Calculated properties

Task: estimate the HSE06-D3(BJ)//r2SCAN+rVV10 result for the reaction PH3(g) → PH2* + H* (dissociative adsorption) at two neighbouring top atoms (bare C and bare C) on otherwise H-covered diamond(111) (0.88 nm² cell) (remark: not checked against measurements; a structure isn't fully relaxed; its electronic state is in doubt).
Answer: energy of adsorption before reaction, with negative values for bound states -0.31 eV and energy of the product relative to the separated reactants -3.60 eV

Task: estimate the RPBE//r2SCAN+rVV10 result for the reaction O-H* + GaMe3 → O-GaMe2* + CH4 (first ligand exchange) on hydroxylated α-Al<sub>2</sub>O<sub>3</sub>(0001) with 5.1 terminal and 5.1 bridging OH per nm² (1.37 nm² supercell) (remark: not checked against measurements).
Answer: energy change on reactant adsorption (adsorbed minus separated) 0.20 eV, E<sub>rxn</sub> (non-interacting reactants to non-interacting products) -1.09 eV, overall reaction energy at the most favourable site found (isolated reactants → isolated products) -1.44 eV and relative energy of the adsorbed product state before desorption (separated reactants = 0) -1.10 eV

Q: What does HSE06-D3(BJ)//r2SCAN+rVV10 give for the reaction CBr4(g) → CBr3* + Br* (dissociative adsorption; CBr3 goes to the P atom and Br to the In atom) at two bonded surface atoms (bare In and bare P) on bare InP(110) surface (1.47 nm² surface cell) (remark: not checked against measurements)?
A: The energy of adsorption before reaction, with negative values for bound states is -0.86 eV and the energy of the product relative to the separated reactants is -2.94 eV.

Task: estimate the rev-vdW-DF2//r2SCAN+rVV10 result for the etch step (*Si)(*SiH)2Si• + HBr(g) → (*Si)(*SiH)2SiBr + H(g) (the dangling bond taking Br from HBr) on H-Si(110) surface with each top Si atom singly terminated (1.25 nm² surface cell) (remark: not checked against measurements).
Answer: energy change on adsorption of the intact reactant (negative if bound) -0.36 eV, E<sub>rxn</sub> (non-interacting products minus non-interacting reactants) 0.36 eV, relative energy of the adsorbed product state (separated reactants = 0) 0.36 eV and desorption energy E<sub>des</sub> of the volatile product 0.00 eV

Q: What does rev-vdW-DF2//r2SCAN+rVV10 give for the etch step Cl2(g) → Cl (on a further H) + Cl (on the site's own Ge and its neighbour Ge), with the surface's Ge-Ge (the named bond) and Ge-Ge and Ge-H parted, which frees HCl (the first reaction of Cl2 near the Ge-Ge back bond of (*Ge)(*GeH)GeCl2; once the site has reacted with 1 HCl) on Ge(110) capped by a monolayer of H, one on each topmost Ge (1.36 nm² surface cell) (remark: not checked against measurements)?
A: The energy of adsorption before the reaction step (negative if bound) is -0.30 eV and the E(product) − E(separated reactants) is -1.68 eV.

Task: estimate the ωB97M-V//r2SCAN+rVV10 result for the reaction GaCl3(g) → GaCl2* + Cl* (dissociative adsorption; GaCl2 goes to the As atom and Cl to the Ga atom) at two bonded surface atoms (bare Ga and bare As) on clean GaAs(110) (1.35 nm² cell) (remark: not checked against measurements).
Answer: energy of adsorption before reaction, with negative values for bound states -2.27 eV and energy of the product relative to the separated reactants -1.82 eV

Task: estimate the rev-vdW-DF2//r2SCAN+rVV10 result for the reaction AlCl3(g) + NH2* → NH(AlCl2)* + HCl(g) (exchange with a surface group; the two bonds swap partners) at a surface In atom on H/InN(0001), with the reaction site excluded from the H coverage (3/4 ML H, with an H-terminated In neighbour, 1.30 nm² supercell) (remark: not checked against measurements; the surface rearranged as it relaxed).
Answer: energy of adsorption before reaction, with negative values for bound states -2.28 eV

Task: estimate the HSE06-D3(BJ)//r2SCAN+rVV10 with a CCSD(T) cluster correction result for the etch step (*N)2(*NH)SiH + H2O(g) → (*N)2(*NH)Si(OH) + H2(g) (H2O replacing H) on β-Si<sub>3</sub>N<sub>4</sub>(0001) with 6.0 Si-H and 6.0 NH per nm² (1.50 nm² surface cell) (remark: not checked against measurements).
Answer: energy change on adsorption of the intact reactant (negative if bound) -0.36 eV, E<sub>rxn</sub> (non-interacting products minus non-interacting reactants) -1.02 eV, relative energy of the adsorbed product state (separated reactants = 0) -1.09 eV and desorption energy E<sub>des</sub> of the volatile product 0.07 eV

Q: What does r2SCAN+rVV10 give for the reaction O-SiHMe2* + H2O → O-SiMe2(OH)* + H2 (co-reactant's ligand exchange; following O-H* + SiH2Me2 → O-SiHMe2* + H2; the grafted Si is bonded to one O of the surface) on α-cristobalite SiO2(101) with 4.9 single silanols per nm² (1.63 nm² cell) (remark: not checked against measurements)?
A: The energy change on reactant adsorption (adsorbed minus separated) is -0.71 eV, the E<sub>rxn</sub> (non-interacting reactants to non-interacting products) is -1.46 eV, the relative energy of the adsorbed product state before desorption (separated reactants = 0) is -1.52 eV and the E<sub>des</sub> of the gas-phase product is 0.07 eV.

Q: What does ωB97M-V//r2SCAN+rVV10 give for the reaction Ga(CH3)3(g) → Ga(CH3)2* + CH3* (dissociative adsorption; Ga(CH3)2 goes to the N atom and CH3 to the Ga atom) at two bonded surface atoms (bare Ga and bare N) on bare GaN(10-10) with an in-plane strain of +1.5% (1.35 nm² surface cell) (remark: not checked against measurements)?
A: The energy of adsorption before reaction, with negative values for bound states is -1.69 eV and the energy of the product relative to the separated reactants is -2.59 eV.

Task: estimate the ωB97M-V//r2SCAN+rVV10 result for the ligand transfer Cl* + BBr3 → Br* + BClBr2, which hands Br to a top Mg atom (originally bonded to 5 Cl) on MgCl<sub>2</sub>(10-14) (1.56 nm² surface cell) (remark: not checked against measurements).
Answer: energy of adsorption before the reaction step (negative if bound) -0.75 eV, energy of the separated products relative to the separated reactants -0.14 eV, reaction energy with products still adsorbed, relative to the separated reactants -0.59 eV and desorption energy of the volatile product 0.45 eV

Q: What does HSE06-D3(BJ)//r2SCAN+rVV10 give for the reaction OH* + MeOH → OMe* + H2O (surface group's replacement) on hydroxylated bixbyite In<sub>2</sub>O<sub>3</sub>(111) with 3.4×10¹⁴ cm⁻² bridging OH groups (1.78 nm² surface cell) (remark: not checked against measurements)?
A: The energy of adsorption before reaction, with negative values for bound states is -1.15 eV, the reaction energy with both reactants and products at infinite separation is -0.07 eV, the energy change from separated reactants to products still adsorbed on the surface is -0.84 eV and the desorption energy of the gas-phase product is 0.77 eV.

Q: What does r2SCAN+rVV10 give for the reaction Si3H8(g) + H* → Si2H5* + SiH4(g) (exchange with a surface group; the molecule's Si atom gives one of its own H atoms to the leaving group, and takes the surface's) at a surface Sn atom next to Ge on H-terminated Ge(001)-(2×1) (2.56 nm² surface cell) (remark: not checked against measurements)?
A: The energy of adsorption before reaction, with negative values for bound states is -0.45 eV, the reaction energy with both reactants and products at infinite separation is -0.55 eV, the energy change from separated reactants to products still adsorbed on the surface is -0.75 eV and the desorption energy of the gas-phase product is 0.20 eV.

Q: What does r2SCAN+rVV10 give for the reaction N-H* + Si2Cl6 → N-Si(SiCl3)Cl2* + HCl (first ligand exchange; SiCl3 = trichlorosilyl) on AlN(10-10) slab whose top Al atoms each carry one NH<sub>2</sub> and whose top N atoms each carry one H (0.93 nm² supercell) (remark: not checked against measurements)?
A: The energy change on reactant adsorption (adsorbed minus separated) is -1.40 eV, the E<sub>rxn</sub> (non-interacting reactants to non-interacting products) is -0.35 eV, the overall reaction energy at the most favourable site found (isolated reactants → isolated products) is -0.56 eV, the relative energy of the adsorbed product state before desorption (separated reactants = 0) is -1.91 eV and the E<sub>des</sub> of the gas-phase product is 1.57 eV.

Task: estimate the RPBE//r2SCAN+rVV10 result for the ligand transfer F* + HCOOH → HCOO* + HF, which hands HCOO to a top Li atom (originally bonded to 5 F) on LiF(100) (1.18 nm² cell) (remark: not checked against measurements).
Answer: energy of adsorption before the reaction step (negative if bound) -0.19 eV

Q: What does ωB97M-V//r2SCAN+rVV10 give for the ligand transfer F* + Si(CH3)3(NMe2) → NMe2* + SiF(CH3)3, which hands NMe2 to a top Al atom (originally bonded to 5 F) on five-coordinate site of α-AlF<sub>3</sub>(01-12) (1.92 nm² surface cell) (remark: not checked against measurements)?
A: The energy of adsorption before the reaction step (negative if bound) is -1.56 eV, the reaction energy with products still adsorbed, relative to the separated reactants is -0.65 eV and the energy change of reaction at infinite separation of reactants and products, using the lowest-energy form of the surface found is 0.07 eV.

Q: What does HSE06-D3(BJ)//r2SCAN+rVV10 give for the etch step Br2(g) → Br (on 1 In and 1 Zn) + Br (on 1 O) (Br2 breaking its Br-Br bond) on clean a-InGaZnO<sub>4</sub> surface (1.16 nm² surface cell) (remark: not checked against measurements; one patch of a glass that a learned potential made)?
A: The energy change on adsorption of the intact reactant (negative if bound) is -1.39 eV.

Q: What does HSE06-D3(BJ)//r2SCAN+rVV10 give for the reaction ZrCp(NMe2)3 → Zr(C5H5)(NMe2)2* + NMe2* (dissociative adsorption) on bare monoclinic HfO2(-111) (1.31 nm² cell) (remark: not checked against measurements; a more strongly bound state lies off this path)?
A: The energy of adsorption before reaction, with negative values for bound states is -3.06 eV.

Task: estimate the ωB97M-V//r2SCAN+rVV10 result for the ligand transfer O* + TaF5 → O-TaF4* + F*, which hands F to a top Mo atom (originally bonded to 6 O) on bare α-MoO3(010) (1.29 nm² cell) (remark: not checked against measurements; the slab may be too thin).
Answer: energy of adsorption before the reaction step (negative if bound) -0.76 eV and minimum ΔE<sub>rxn</sub> over the sites sampled (separated reactants → product) -0.06 eV

Q: What does rev-vdW-DF2//r2SCAN+rVV10 give for the reaction SbH3(g) → SbH2* + H* (dissociative adsorption; SbH2 goes to the In atom and H to the As atom) at two bonded surface atoms (bare In and bare As) on bare InAs(110) surface (1.57 nm² surface cell) (remark: not checked against measurements)?
A: The energy of adsorption before reaction, with negative values for bound states is -0.47 eV, the energy of the product relative to the separated reactants is -0.48 eV and the best-site reaction energy, separated reactants to product (best of the sites found) is -0.79 eV.

Task: estimate the HSE06-D3(BJ)//r2SCAN+rVV10 result for the etch step (*C)3Si• + C2F6(g) → (*C)3SiF + CF3(CF2)(g) (the dangling bond taking F from C2F6) on 4H-SiC(0001), with one H on each top Si atom (0.98 nm² cell) (remark: not checked against measurements; on the hexagonally stacked one of this polytype's two terraces).
Answer: energy change on adsorption of the intact reactant (negative if bound) -0.19 eV, E<sub>rxn</sub> (non-interacting products minus non-interacting reactants) -1.26 eV, relative energy of the adsorbed product state (separated reactants = 0) -1.46 eV and desorption energy E<sub>des</sub> of the volatile product 0.21 eV

Task: estimate the rev-vdW-DF2//r2SCAN+rVV10 result for the reaction S-H* + WF6 → S-WF5* + HF (first ligand exchange) on sphalerite-type ZnS(110) carrying one H<sub>2</sub>S per surface Zn atom, one in three dissociated to SH and H (1.22 nm² surface cell) (remark: not checked against measurements; the reference surface relaxed to a lower form).
Answer: energy of adsorption before reaction, with negative values for bound states -0.15 eV, reaction energy with both reactants and products at infinite separation 0.08 eV, energy change from separated reactants to products still adsorbed on the surface -0.23 eV and desorption energy of the gas-phase product 0.31 eV

Q: What does ωB97M-V//r2SCAN+rVV10 give for the ligand transfer F* + BCl3 → Cl* + BFCl2, which hands Cl to a top Hf atom (originally bonded to 6 F; already with 2 Cl in place of as many F) on HfF<sub>4</sub>(100) (1.52 nm² surface cell) (remark: not checked against measurements)?
A: The energy of adsorption before the reaction step (negative if bound) is -0.33 eV.

Task: estimate the rev-vdW-DF2//r2SCAN+rVV10 result for the reaction O-GaCl2* + H2O → O-GaCl(OH)* + HCl (co-reactant's ligand exchange; following O-H* + GaCl3 → O-GaCl2* + HCl; the grafted Ga is bonded to one O and one OH of the surface) on hydroxylated rutile SnO<sub>2</sub>(110) with 4.7 terminal and 4.7 bridging OH groups per nm² (1.29 nm² surface cell) (remark: not checked against measurements; sensitive to the slab's thickness).
Answer: energy of adsorption before reaction, with negative values for bound states -0.72 eV, reaction energy with both reactants and products at infinite separation 0.38 eV, reaction energy from separated reactants to separated products, best site found 0.24 eV, energy change from separated reactants to products still adsorbed on the surface 0.12 eV and desorption energy of the gas-phase product 0.26 eV